Simulation summary

PBEsol+DMFT predicts that FeN3Sr3 (P6_3/m, no. 176) has a maximum dynamically screened moment of a d shell in the paramagnetic state of 2.249 μ_B and a maximum short-time (τ = 0) d-shell moment of 2.614 μ_B. PBEsol+DMFT predicts that Br incorporated on the Te sublattice in TeV2 (P4/nmm, no. 129) (1 out of 8) has a maximum dynamically screened moment of a d shell in the paramagnetic state of 0.405 μ_B and a maximum short-time (τ = 0) d-shell moment of 1.996 μ_B. PBEsol+DMFT predicts that MnReAl (I4mm) has a maximum dynamically screened moment of a d shell in the paramagnetic state of 0.252 μ_B, a maximum short-time (τ = 0) d-shell moment of 1.932 μ_B and a quasiparticle mass enhancement factor m*/m_b of 1.254. PBEsol+DMFT gives the (100) surface of Ru2O5 (C2/m) (7.7 Å film) a maximum dynamically screened moment of a d shell in the paramagnetic state of 0.283 μ_B, a maximum short-time (τ = 0) d-shell moment of 1.706 μ_B and a quasiparticle mass enhancement factor m*/m_b of 1.273. PBEsol+DMFT gives AsFeMn (F-43m, no. 216) a maximum dynamically screened moment of a d shell in the paramagnetic state of 2.432 μ_B and a maximum short-time (τ = 0) d-shell moment of 2.929 μ_B. PBEsol+DMFT predicts that MnPdPt14 (P4/mmm, no. 123) has a maximum dynamically screened moment of a d shell in the paramagnetic state of 3.669 μ_B and a maximum short-time (τ = 0) d-shell moment of 3.781 μ_B. PBEsol+DMFT gives Al4Co2NiRu (C2, no. 5) a maximum dynamically screened moment of a d shell in the paramagnetic state of 0.234 μ_B and a maximum short-time (τ = 0) d-shell moment of 1.347 μ_B. PBEsol+DMFT predicts that CCr2N3W2 (P-6m2, no. 187) has a maximum dynamically screened moment of a d shell in the paramagnetic state of 0.304 μ_B and a maximum short-time (τ = 0) d-shell moment of 1.929 μ_B. PBEsol+DMFT gives Ag5AuTi4 (Amm2, no. 38) a maximum dynamically screened moment of a d shell in the paramagnetic state of 0.616 μ_B, a maximum short-time (τ = 0) d-shell moment of 1.782 μ_B and a quasiparticle mass enhancement factor m*/m_b of 1.561. PBEsol+DMFT predicts that Ni incorporated on the Ga sublattice (6-fold site) in β-gallium sesquioxide (dopant: Ni, 12.5%) has a maximum dynamically screened moment of a d shell in the paramagnetic state of 0.977 μ_B and a maximum short-time (τ = 0) d-shell moment of 1.325 μ_B. PBEsol+DMFT gives a neutral O interstitial defect in Cu3Ni (C2/m, no. 12) (32 atoms/cell) a maximum dynamically screened moment of a d shell in the paramagnetic state of 0.278 μ_B and a maximum short-time (τ = 0) d-shell moment of 1.002 μ_B. PBEsol+DMFT gives NiPt (C2/m) a maximum dynamically screened moment of a d shell in the paramagnetic state of 0.335 μ_B, a maximum short-time (τ = 0) d-shell moment of 1.062 μ_B and a quasiparticle mass enhancement factor m*/m_b of 1.681. PBEsol+DMFT predicts that Pd2P (Fm-3m) has a maximum dynamically screened moment of a d shell in the paramagnetic state of 0.032 μ_B, a maximum short-time (τ = 0) d-shell moment of 0.801 μ_B and a quasiparticle mass enhancement factor m*/m_b of 1.043. PBEsol+DMFT predicts that a neutral Cu interstitial defect in manganese disulphide (Pm, no. 6) (24 atoms/cell) has a maximum dynamically screened moment of a d shell in the paramagnetic state of 3.000 μ_B and a maximum short-time (τ = 0) d-shell moment of 3.270 μ_B. PBEsol+DMFT predicts that Ti incorporated on the Nb sublattice in CNbRuZr (P-6m2, no. 187) (1 out of 8) has a maximum dynamically screened moment of a d shell in the paramagnetic state of 0.102 μ_B and a maximum short-time (τ = 0) d-shell moment of 1.674 μ_B. PBEsol+DMFT gives orthorhombic lanthanum titanium trioxide a maximum dynamically screened moment of a d shell in the paramagnetic state of 0.430 μ_B and a maximum short-time (τ = 0) d-shell moment of 1.349 μ_B. PBEsol+DMFT predicts that Fe5MnNi6 (C2/m, no. 12) has a maximum dynamically screened moment of a d shell in the paramagnetic state of 2.973 μ_B and a maximum short-time (τ = 0) d-shell moment of 3.290 μ_B. PBEsol+DMFT predicts that a neutral vacant Pt site (site 2 of 5) in HfMn3Pt12 (P4/mmm, no. 123) (32 atoms/cell) has a maximum dynamically screened moment of a d shell in the paramagnetic state of 4.019 μ_B and a maximum short-time (τ = 0) d-shell moment of 4.123 μ_B. PBEsol+DMFT predicts that SrRuPb2O6 (P21/c) has a maximum dynamically screened moment of a d shell in the paramagnetic state of 1.430 μ_B and a maximum short-time (τ = 0) d-shell moment of 2.095 μ_B. PBEsol+DMFT predicts that CoZnZr (P-62m, no. 189) has a maximum dynamically screened moment of a d shell in the paramagnetic state of 0.256 μ_B, a maximum short-time (τ = 0) d-shell moment of 1.409 μ_B and a quasiparticle mass enhancement factor m*/m_b of 1.222. PBEsol+DMFT gives Cu2Sb-type manganese aluminum germanide a maximum dynamically screened moment of a d shell in the paramagnetic state of 2.113 μ_B and a maximum short-time (τ = 0) d-shell moment of 2.688 μ_B. PBEsol+DMFT predicts that a (0001) thin film of MoRu2 (approximately 13 Å thick, with Fe on the outermost Ru sites) has a maximum dynamically screened moment of a d shell in the paramagnetic state of 2.267 μ_B and a maximum short-time (τ = 0) d-shell moment of 2.624 μ_B. PBEsol+DMFT predicts that AlCo2Ta (Fm-3m, no. 225) has a maximum dynamically screened moment of a d shell in the paramagnetic state of 0.493 μ_B and a maximum short-time (τ = 0) d-shell moment of 1.456 μ_B. PBEsol+DMFT gives S2Se2SnV (Pm, no. 6) a maximum dynamically screened moment of a d shell in the paramagnetic state of 0.912 μ_B and a maximum short-time (τ = 0) d-shell moment of 1.960 μ_B. PBEsol+DMFT predicts that VO2 (I4/m) has a maximum dynamically screened moment of a d shell in the paramagnetic state of 0.732 μ_B, a maximum short-time (τ = 0) d-shell moment of 1.590 μ_B and a quasiparticle mass enhancement factor m*/m_b of 2.124. PBEsol+DMFT predicts that D019 Co3Pt (P63/mmc) has a maximum dynamically screened moment of a d shell in the paramagnetic state of 0.905 μ_B and a maximum short-time (τ = 0) d-shell moment of 1.668 μ_B. PBEsol+DMFT gives a neutral vacant Sr site in CuMnSe3Sr (P2_1/m, no. 11) (24 atoms/cell) a maximum dynamically screened moment of a d shell in the paramagnetic state of 4.091 μ_B and a maximum short-time (τ = 0) d-shell moment of 4.185 μ_B. PBEsol+DMFT predicts that the (100) surface plane of GaPdRh (I4mm, no. 107) (11.6 Å slab) has a maximum dynamically screened moment of a d shell in the paramagnetic state of 0.249 μ_B, a maximum short-time (τ = 0) d-shell moment of 1.227 μ_B and a quasiparticle mass enhancement factor m*/m_b of 1.221. PBEsol+DMFT predicts that Cl incorporated on the Te sublattice in cobalt monotelluride (P4/nmm, no. 129) (1 out of 16) has a maximum dynamically screened moment of a d shell in the paramagnetic state of 0.460 μ_B and a maximum short-time (τ = 0) d-shell moment of 1.494 μ_B. PBEsol+DMFT gives the (100) surface plane of CoNi5Rh4 (C2/m, no. 12) (6.4 Å slab) a maximum dynamically screened moment of a d shell in the paramagnetic state of 1.195 μ_B, a maximum short-time (τ = 0) d-shell moment of 1.778 μ_B and a quasiparticle mass enhancement factor m*/m_b of 2.030. PBEsol+DMFT gives 1T-VSe2 (P-3m1) a maximum dynamically screened moment of a d shell in the paramagnetic state of 0.703 μ_B and a maximum short-time (τ = 0) d-shell moment of 1.964 μ_B. PBEsol+DMFT gives a neutral vacant Rb site in RbSe2V (Fddd, no. 70) (32 atoms/cell) a maximum dynamically screened moment of a d shell in the paramagnetic state of 1.094 μ_B and a maximum short-time (τ = 0) d-shell moment of 2.009 μ_B.